Simulation summary

lithium orthotantalate (Li3TaO4) (space group C2/m) | r2SCAN | lowest optical phonon frequency at Γ (imaginary shown as negative): 100.2 1/cm | average electronic part of the relative permittivity: 3.715 | zero-frequency electronic refractive index (directional average): 1.927
MoOBr2I2 (space group C2/m), -0.75% biaxial strain in the (001) plane | LDA | lowest optical phonon frequency at Γ (imaginary shown as negative): 58.36 1/cm
PbTiSr2O6 (space group C2/m) | HISS | lowest optical phonon frequency at Γ (imaginary shown as negative): 74.33 1/cm
alpha-AuO2F6, at 1 GPa | rVV10 | lowest optical phonon frequency at Γ (imaginary shown as negative): 98.73 1/cm
CuAgF6 (space group R-3) | SevenNet-l3i5 (machine-learned potential) (remark: doubtful: it relaxed to a cell whose proportions differ from the given one's by over 8%) | lowest optical phonon frequency at Γ (imaginary shown as negative): 36.17 1/cm
CSi4 (space group I-4m2) | PBEsol | lowest optical phonon frequency at Γ (imaginary shown as negative): 101.1 1/cm
HgSr2O2Br2 (space group C2/m) | r2SCAN | lowest optical phonon frequency at Γ (imaginary shown as negative): 56.70 1/cm | average electronic part of the relative permittivity: 3.632 | zero-frequency electronic refractive index (directional average): 1.906
PbRhAgS4 (space group Imma) | PBEsol | lowest optical phonon frequency at Γ (imaginary shown as negative): 43.35 1/cm | Tr(κ_L)/3 at 300 K: 3.112 W m⁻¹ K⁻¹ | mean phonon thermal conductivity κ_ph at 300 K, excluding phonon-isotope scattering: 3.123 W m⁻¹ K⁻¹